crystal; symmetry; system; theory; remark; result
Ti3Ni2Ga; P4/mmm; -; HSE06; -; bulk modulus 147 GPa
ZrAgZnIn; Cmm2; -; r2SCAN; -; "density of states within about 0.4 eV of the Fermi level 0.440 states/eV per atom; highest zone-centre vibration of the computed cell 202.2 cm⁻¹"
RuGa3; No. 136; -; PET-OMat-S+D3(BJ) (machine-learned potential); -; highest zone-centre vibration of the computed cell 313.6 cm⁻¹
RbLi2BN2; No. 139; -; HSE06+BSE; -; "binding energy of the lowest direct exciton 0.666 eV; refractive index at 589 nm with excitons 2.009"
Ta2Mo3N5; P-6m2; -; LDA; doubtful: it includes the strain energy of another functional's geometry; formation energy -1.25 eV per atom
AgGaSe2O8; No. 12; biaxially strained by -3% in the (001) plane; r2SCAN; -; static dielectric constant 9.0
Cu2PbCl6; No. 146; -; LDA; -; density of states within about 0.2 eV of the Fermi level 0.497 states/eV per atom
InGa3PSb2As; Pmm2; -2% uniaxial strain along [001]; M06-SX; -; calculated band gap 0.63 eV
La6As3P; Cm; +1% uniaxial strain along [100]; PBEsol; without LO-TO splitting; highest zone-center phonon 252 cm⁻¹
Ti2IClBr4; No. 6; -; rVV10; doubtful: the gap is so narrow that the bands may be crossed or inverted; calculated smallest direct gap 0.084 eV
NiAu2CuSn2; No. 71; +2.25% uniaxial deformation along [001], cell otherwise fixed; r2SCAN; -; "mean distance to the nearest neighbour 2.702 Å; shortest distance from Ni to its first shell of neighbours 2.740 Å; longest distance from Ni to its first shell of neighbours 2.884 Å"
CsAlSe3; No. 9; -; AM05; -; lowest optical phonon at the zone centre (negative if imaginary) 18.48 cm⁻¹